Computed values

Formula & Space group & System & Functional & Work function Φ [eV] \\
\hline
orthorhombic YPd$_2$Si(110) slab & Pnma, orthorhombic & - & PBEsol & 4.07 \\
TiRe & Pm-3m & (211) surface & PBEsol & 4.13 \\
Re7MnB16 & P-6m2 & (11-20) surface, no spin & r2SCAN & 4.78 \\
trigonal Co$_2$Ge$_3$(10$\bar{1}$0) slab & P$\bar{3}$m1, trigonal & - & r2SCAN & 4.62 \\
tetragonal KBa$_2$Au$_4$(100) slab & I$\bar{4}$2d, tetragonal & - & r2SCAN & 2.45 \\
orthorhombic NbMoGe$_2$Sb$_2$(001) slab & Pmma, orthorhombic & - & r2SCAN & 4.98 \\
Zr6RuO & P-1 & (1-12) surface & r2SCAN & 3.84 \\
cubic Mo$_6$Ni$_{16}$As$_7$(100) slab & Fm$\bar{3}$m, cubic & NSP calculation & r2SCAN & 4.83 \\
CaGa4 & I4/mmm & (112) surface & r2SCAN & 3.94 \\
monoclinic Sc$_2$Zr$_3$CoNi$_4$Sn$_5$(30$\bar{1}$) slab & C2, monoclinic & - & r2SCAN & 3.98 \\
rhombohedral Ho$_3$Pt$_2$(10$\bar{1}$0) slab & R$\bar{3}$, rhombohedral & - & r2SCAN & 3.37 \\
orthorhombic LaTi$_3$VN$_5$(001) slab & Pmmn, orthorhombic & - & r2SCAN & 2.00 \\